{"formula": "GeZrSi₂O₈", "sg": "I4̄m2", "xc": "RPBE", "directional harmonic mean hole mass ⟨1/m_h*⟩⁻¹ [mₑ]": 2.049}
{"formula": "Al₆PAs₅", "sg": "Pm", "case": "-4.5% equibiaxial strain in (001)", "xc": "PBE", "directional harmonic mean hole mass ⟨1/m_h*⟩⁻¹ [mₑ]": 0.276}
{"formula": "WMoTe4", "sg": "P-3m1", "xc": "PBE", "remark": "doubtful", "directional harmonic mean hole mass ⟨1/m_h*⟩⁻¹ [mₑ]": 0.556}
{"formula": "cubic potassium antimonide", "sg": "Fm3̄m", "xc": "PBE", "remark": "doubtful", "directional harmonic mean hole mass ⟨1/m_h*⟩⁻¹ [mₑ]": 0.366}
{"formula": "Mg₂MnSe₃", "sg": "C2/m", "case": "+1% equibiaxial strain in (100)", "xc": "PBEsol", "directional harmonic mean hole mass ⟨1/m_h*⟩⁻¹ [mₑ]": 0.497, "largest local spin magnetic moment μ_spin [μB]": 4.219, "total energy per atom referenced to zero strain [meV/atom]": 1.601, "average of the two in-plane principal stresses (tension taken as positive) [GPa]": 1.317}
{"formula": "Ga2InP3", "sg": "P3m1", "case": "-2.25% biaxial strain in the (0001) plane, other dimensions held", "xc": "r2SCAN", "directional harmonic mean hole mass ⟨1/m_h*⟩⁻¹ [mₑ]": 0.260}
{"formula": "CaPbZrTiO₆", "sg": "Pm", "xc": "PBEsol", "remark": "doubtful", "directional harmonic mean hole mass ⟨1/m_h*⟩⁻¹ [mₑ]": 1.741}
{"formula": "BaPbHf2O6", "sg": "P4/mmm", "xc": "r2SCAN", "remark": "doubtful", "directional harmonic mean hole mass ⟨1/m_h*⟩⁻¹ [mₑ]": 1.543}
{"formula": "ordered Hf₀.₇₅Ti₀.₂₅S₂", "sg": "P2/m", "case": "lattice fixed to that of Hf₃ZrS₈", "xc": "WC", "directional harmonic mean hole mass ⟨1/m_h*⟩⁻¹ [mₑ]": 0.665}
{"formula": "ordered In₀.₁₂₅Ga₀.₈₇₅Se₀.₈₇₅S₀.₁₂₅", "sg": "P3m1", "case": "shear strain of +1.5% between the [11̄00] and [0001] directions", "xc": "PBE+D3(BJ)", "directional harmonic mean hole mass ⟨1/m_h*⟩⁻¹ [mₑ]": 0.235, "total energy per atom referenced to zero strain [meV/atom]": 0.154, "shearing stress [GPa]": 0.137}
{"formula": "CaMgTi2O6", "sg": "Imm2", "xc": "PBE", "directional harmonic mean hole mass ⟨1/m_h*⟩⁻¹ [mₑ]": 1.108}
{"formula": "ordered Ga₀.₇₅Al₀.₂₅P₀.₇₅As₀.₂₅", "sg": "Cm", "case": "-3% uniaxial deformation along [010]", "xc": "PBEsol", "directional harmonic mean hole mass ⟨1/m_h*⟩⁻¹ [mₑ]": 0.201, "total energy per atom referenced to zero strain [meV/atom]": 8.134, "stress along the uniaxial loading direction (positive for tension) [GPa]": -4.102}
{"formula": "MgSc₂O₄", "sg": "Fd3̄m", "xc": "rVV10", "directional harmonic mean hole mass ⟨1/m_h*⟩⁻¹ [mₑ]": 1.134}
{"formula": "Al₃Nb₃N₈", "sg": "Pm", "xc": "rev-vdW-DF2", "directional harmonic mean hole mass ⟨1/m_h*⟩⁻¹ [mₑ]": 1.267}
{"formula": "HfSi₅N₈", "sg": "I4̄", "xc": "PBEsol", "remark": "doubtful", "directional harmonic mean hole mass ⟨1/m_h*⟩⁻¹ [mₑ]": 1.918}
{"formula": "YScB2O6", "sg": "R-3", "case": "+1% biaxial strain in the (0001) plane", "xc": "LDA", "directional harmonic mean hole mass ⟨1/m_h*⟩⁻¹ [mₑ]": 1.556, "total energy per atom referenced to zero strain [meV/atom]": 1.999, "average of the two in-plane principal stresses (tension taken as positive) [GPa]": 3.056}
{"formula": "ordered Hf₀.₅Ti₀.₅O₂", "sg": "I4̄m2", "case": "+1.2% equibiaxial strain in (001)", "xc": "r2SCAN", "directional harmonic mean hole mass ⟨1/m_h*⟩⁻¹ [mₑ]": 2.284}
{"formula": "Pb3Si3N8", "sg": "R3", "xc": "AM05", "remark": "doubtful: the gap is so narrow that the bands may be inverted", "directional harmonic mean hole mass ⟨1/m_h*⟩⁻¹ [mₑ]": 1.355}
{"formula": "cubic lithium bismuthide", "case": "-1.5% uniaxial deformation along [111]", "xc": "PBE+D3(BJ)", "directional harmonic mean hole mass ⟨1/m_h*⟩⁻¹ [mₑ]": 0.181, "total energy per atom referenced to zero strain [meV/atom]": 1.309, "stress along the uniaxial loading direction (positive for tension) [GPa]": -1.557}
{"formula": "ordered Sc₀.₅Ga₀.₅N", "sg": "R3̄m", "xc": "PBEsol", "directional harmonic mean hole mass ⟨1/m_h*⟩⁻¹ [mₑ]": 0.642}
{"formula": "27R-SiC", "sg": "R3m", "case": "+1% biaxial strain in the (0001) plane", "observed": "unstrained SiC (alpha, wurtzite, P63mc): hole mass = 1 m_e (300 K)", "xc": "PBEsol", "directional harmonic mean hole mass ⟨1/m_h*⟩⁻¹ [mₑ]": 0.617, "total energy per atom referenced to zero strain [meV/atom]": 3.724, "average of the two in-plane principal stresses (tension taken as positive) [GPa]": 5.733}
{"formula": "2H-PbI2", "sg": "P-3m1", "xc": "MS2", "directional harmonic mean hole mass ⟨1/m_h*⟩⁻¹ [mₑ]": 0.692}
{"formula": "TiSi₂O₆", "sg": "C2", "xc": "rev-vdW-DF2", "directional harmonic mean hole mass ⟨1/m_h*⟩⁻¹ [mₑ]": 2.694}
{"formula": "MoSeTe", "sg": "P6̄m2", "xc": "rev-vdW-DF2", "remark": "doubtful", "directional harmonic mean hole mass ⟨1/m_h*⟩⁻¹ [mₑ]": 0.918}
{"formula": "PbCd₆HgSe₈", "sg": "Pm", "xc": "PBEsol", "remark": "doubtful: the gap is so narrow that the bands may be inverted", "directional harmonic mean hole mass ⟨1/m_h*⟩⁻¹ [mₑ]": 0.784}
{"formula": "BiSbSe₃", "sg": "Cm", "xc": "r2SCAN+D3(BJ)", "directional harmonic mean hole mass ⟨1/m_h*⟩⁻¹ [mₑ]": 0.261}
{"formula": "LiSbTe2", "sg": "R3m", "xc": "PBE", "directional harmonic mean hole mass ⟨1/m_h*⟩⁻¹ [mₑ]": 0.177}
{"formula": "Sc₃In₃GaN₇", "sg": "R3m", "case": "+2.25% equibiaxial strain in (0001)", "xc": "PBEsol", "directional harmonic mean hole mass ⟨1/m_h*⟩⁻¹ [mₑ]": 0.473, "average of the two in-plane principal stresses (tension taken as positive) [GPa]": 9.214}
{"formula": "ordered Zr₀.₅Hf₀.₅O₂", "sg": "P4̄m2", "case": "lattice fixed to that of ZrTiO₄", "xc": "WC", "remark": "doubtful", "directional harmonic mean hole mass ⟨1/m_h*⟩⁻¹ [mₑ]": 1.191}
{"formula": "HfSSe", "sg": "P3m1", "case": "+3% equibiaxial strain in (0001)", "xc": "LDA", "directional harmonic mean hole mass ⟨1/m_h*⟩⁻¹ [mₑ]": 0.269}
{"formula": "RbYOSe", "sg": "Pmm2", "xc": "PBEsol", "remark": "doubtful", "directional harmonic mean hole mass ⟨1/m_h*⟩⁻¹ [mₑ]": 0.558}
{"formula": "Tl₂TeI₆", "sg": "Fm3̄m", "xc": "PBEsol", "remark": "doubtful", "directional harmonic mean hole mass ⟨1/m_h*⟩⁻¹ [mₑ]": 0.703}